Task: estimate the rev-vdW-DF2 result for AlFI3 adsorbed on Al-terminated γ-TiAl(110) (remark: this method missed its lab check).
Answer: formation energy relative to Al(s), HF(g), HI(g) and H₂(g) -6.18 eV

Task: estimate the r²SCAN+rVV10 result for SiMeCl3 adsorbed on bare cubic TaN(100), distorted (coverage 0.65 per nm², intact) (remark: the thin slab distorts; the surface is metastable, as it has a lower form; at best metastable, as a reacted form is lower in r2SCAN+rVV10).
Answer: E_def(surface) 0.57 eV, E_def(adsorbate) 3.07 eV, interaction energy (E_int) of the distorted fragments, adsorbate and surface -6.43 eV and change in nonlocal dispersion energy on adsorption -0.61 eV

Task: estimate the r²SCAN ΔSCF on r²SCAN+rVV10 geometries result for a C atom (in C2H3O2; bonded to 3 H and C) of reacted acetic acid (split into C2H3O2 (on Si) and H (on O)) on dried amorphous SiO2, with strained, exposed Si and 1.4 free OH per nm² (coverage 0.69 per nm²) (remark: its lab check passed, but had no case like this; one small patch, and a learned potential made the glass; the surface is metastable, as it has a lower form; other products may be lower).
Answer: C 1s BE (vs. E_vac of the adsorbate-free surface, one-point calibration to experiment) 291.59 eV

Q: What does PBE0-D3(BJ) give for the gas-phase reaction Al(dmap)(CH3)2 → Al(CH3N(CH3)CHCH(CH3)O)(CH3) + CH4 (dmap: 1-dimethylamino-2-propoxide) (remark: not checked against measurements)?
A: The reaction enthalpy ΔrH at T = 298 K is 162.3 kJ mol⁻¹ and the reaction entropy at 298 K and 1 bar is 139 J/(mol K).

Q: What does DD-PBE0 + transition-state theory with r²SCAN prefactors give for V_O in a-In-Zn-O (In:Zn = 1:2) (mean over sites) (remark: a learned potential made the glass; not checked against measurements; only 11 of 28 sites gave a value; in r2SCAN it would probably ionise first at most sites; a larger cell would probably lower r2SCAN's barrier at most sites)?
A: The common logarithm of the vacancy jump frequency in s⁻¹ over the lowest barrier, charge state 0, at 100 °C is -10.5, the common logarithm of the vacancy jump frequency in s⁻¹ over the lowest barrier, charge state 0, at 250 °C is -3.5 and the common logarithm of the vacancy jump frequency in s⁻¹ over the lowest barrier, charge state 0, at 400 °C is 0.4.

Q: What does PBEsol + transition-state theory with r²SCAN vibrations give for Al_Nb–V_Nb defect complex in tetragonal Al₃Nb (niobium trialuminide) (I4/mmm) (D022 structure) (remark: the same calculation in r2SCAN missed its lab check on diffusion in compounds)?
A: The log10(D_defect,c / cm² s⁻¹) at 300 °C is -47.7.

Q: What does GGA-PBEsol give for Mo on Hf's site in monoclinic HfO2 (P21/c) (charge +2)?
A: The molybdenum–oxygen separation for the 4th to 5th closest neighbouring oxygen atoms is 2.02 Å, the bond-stretching force constant k between Mo and its 4th through 5th closest O atoms is 4.6 eV/Å², the 6th shortest Mo–O interatomic distance is 2.15 Å, the Mo–O stretching force constant for the 6th nearest O atom is 1.1 eV/Å², the 7th shortest Mo–O interatomic distance is 2.23 Å and the Mo–O stretching force constant for the 7th nearest O atom is -2.4 eV/Å².

Task: estimate the ωB97X-D3(BJ) result for the gas-phase silylation Ru(CH3)Cp(CO)2 + Si2H6 → Ru(SiH3)Cp(CO)2 + SiH3CH3.
Answer: r(Ru–C) of the reacting bond in the first reactant 2.12 Å, Ru–C Mayer bond order in the first reactant (reacting bond) 0.94, net charge on the Ru atom in reactant 1 by Hirshfeld partitioning 0.33 e, Si-Si bond length (reacting bond, second reactant) 2.33 Å, MBO(Si–Si) for the reacting bond in the second reactant 0.95 and Hirshfeld charge of the reacting Si atom in the second reactant 0.2 e

Task: estimate the r²SCAN on r²SCAN+rVV10 geometries result for a Si atom (in Br3Si; bonded to 3 Br, and to Ni of the surface) of reacted SiBr4 (split into Br3Si (on Al and Ni) and Br (on Al and Ni)) on clean NiAl(110) (coverage 1.08 per nm²) (remark: other products may be lower).
Answer: ground-state q_Bader(Si) 1.71 e, Bader charge on core-ionised Si, counting the hole's positive charge 0.70 e and screening electrons gained by the adsorbate with the core hole (Bader count, which overstates charge transfer) 1.10

Task: estimate the a mean-field microkinetic model on rev-vdW-DF2 (worse than guessing on published processes) result for thermal ALD of Ir on Ir(111) from Ir(acac)(CO)2, then HI, then H2 (doses: 10 Pa for 2 s then 100 Pa for 10 s then 100 Pa for 10 s, with 5 s purges, acac: acetylacetonate) (remark: this model missed its lab check; the model has no sink for the precursor's carbon, so any that stays limits growth; by-products leave only because the model's crowding weakens their binding; unlimited, CVD-like growth from an endless supply of gas, with solid C favoured).
Answer: net GPC (Ir, 400 °C) 11 atoms/nm²

Q: What does optB88-vdW//rev-vdW-DF2 give for the elementary step CHCHC(CC)CHCHCC* + O* → CCHC(CC)CHCHCC* + OH* on Ru(0001) (remark: not checked against measurements)?
A: The ΔE of reaction with adsorbates at infinite separation is 0.40 eV.

Q: What does HSE06 on r²SCAN geometries give for an O atom (bonded to 3 Ga; 3.97 Å from the defect) at an O vacancy holding one H (charge -1; as H on metal; the missing O was bonded to 1 In and 3 Ga; nearest metals Ga at 1.5 Å, Ga at 2.1 Å, Ga at 2.1 Å, In at 2.3 Å and In at 3.5 Å) in amorphous In-Ga mixed oxide with a molar In-to-Ga ratio of 1:5 (remark: such values missed their lab check; a learned potential made the glass; metals trap two of the electrons, and in HSE06 such forms are almost never as stable as charge +1)?
A: The oxygen-17 quadrupolar coupling C_Q is 5.68 MHz.

Q: What does rev-vdW-DF2//r²SCAN+rVV10 give for the reaction HfCp(NMe2)3 → Hf(NMe2)3* + C5H5* (HfCp(NMe2)3 = (cyclopentadienyl)tris(dimethylamido)hafnium) on clean C54-TiSi₂(001) surface (1.57 nm² cell) (remark: r2SCAN+rVV10 missed its lab check on barriers; a higher saddle may lie on the way; the adsorbed molecule has a nearly broken bond; the slab has a lower form)?
A: The activation barrier relative to the adsorbed state is 0.47 eV.

Q: What does r²SCAN give for ZrO₂:Ti (Pca2₁, Ti on 6.25% of cation sites) (clamped to the polar phase's (001) plane at 0% biaxial strain, in its own lowest orientation, one quasi-random Zr30Ti2O64 cell) (remark: not checked against measurements)?
A: The film energy relative to the polar orthorhombic phase (Pca2_1) film is 0.0 meV per formula unit.

Task: estimate the optB88-vdW//rev-vdW-DF2 result for the reaction Rh(acac)(cod)* → Rh(cod)* + acac* on Rh(211) (acac: acetylacetonate, cod: 1,5-cyclooctadiene) (remark: this method puts whole depositions too far uphill).
Answer: ΔE of reaction with adsorbates at infinite separation -1.24 eV

Task: estimate the LAK on r²SCAN geometries result for an In atom (neighbours O at 2.07, 2.17, 2.17, 2.17 and 2.29 Å; nearest metal Zn at 3.19 Å; 4.63 Å from the defect) at an O vacancy (charge +1; the missing O was bonded to 4 In; nearest metals In at 2.0 Å, In at 2.4 Å, In at 2.6 Å, In at 2.6 Å and Zn at 3.3 Å) in a-In–Ga–Zn–O with cation ratio In:Ga:Zn = 5:1:3 (remark: not checked against measurements; a learned potential made the glass; it may ionize in a larger cell; the isotropic part lacks core polarization).
Answer: isotropic ¹¹⁵In HFCC 127 MHz, principal ¹¹⁵In hyperfine coupling constant of least magnitude 122 MHz, A_mid(¹¹⁵In) (hyperfine principal value of intermediate magnitude) 123 MHz and largest-magnitude eigenvalue of the In-115 hyperfine matrix 134 MHz